[HSE06] an O vacancy near the interface of orthorhombic HfO2(100) on amorphous SiO2, 4.5 Å into the orthorhombic HfO2 from interface 1, at a site bonded to 3 Hf (remark: one site in one model; this method missed its lab check): ε(+1/0) above the valence band of orthorhombic-phase HfO2 = 4.22 eV, adiabatic (+1/0) trap level below the orthorhombic HfO2 conduction band = 1.81 eV, ε(+1/0) − E_VBM, a-SiO2 = 4.80 eV, conduction band minimum of amorphous SiO2 minus the (+1/0) charge transition level = 2.67 eV, ε(0/-2) above the valence band of orthorhombic-phase HfO2 = 5.34 eV, adiabatic (0/-2) trap level below the orthorhombic HfO2 conduction band = 0.69 eV